PBE+D3(BJ) gives ZnFeAsCl (Cm, no. 8) ((001) biaxial strain, ε = +2.4%) a volume of 22.4 Å³ per atom.

PBEsol predicts that CoAl2 (P-3m1) (at 2 GPa) has a volume of 13.1 Å³ per atom.

r2SCAN predicts that Pd2GeSi (P4mm) has a volume of 15.0 Å³ per atom.

PBE+D3(BJ) predicts that MoSeTe (P$\bar{6}$m2, no. 187) (P$\bar{6}$m2 site ordering, fraction of unlike pairs = 0%) has a volume of 21.8 Å³ per atom.